First-principles data

r2SCAN+U run on TlCrF3 (I4/mcm) finished: heat of formation = -2.4 eV/atom
r²SCAN run on K3TlO2 (P-4m2) finished: crystal density = 4.41 g/cm^3, decomposition energy (negative if stable) = 201 meV per atom, cohesive energy Ec = 2.68 eV/atom
r²SCAN run on KLaTc2O6 (P63/mmc) finished: heat of formation = -2.2 eV/atom
r2SCAN+rVV10 run on NaZn(CO3)(OH) (Pc) finished: atomic volume = 10 Å³ per atom